An O atom (bonded to 4 In; 2.86 Å from the defect) at an O vacancy holding one H (charge +1; as H on metal; the missing O was bonded to 3 In and 1 Ga; nearest metals Ga at 1.7 Å, In at 2.3 Å, In at 2.6 Å, In at 2.7 Å and In at 3.3 Å) in a-InGaZnO (In:Ga:Zn = 3:1:1) was studied in LAK on r²SCAN geometries (remark: such values missed their lab check; a learned potential made the glass), where its quadrupole coupling C_Q of ¹⁷O equals 1.70 MHz.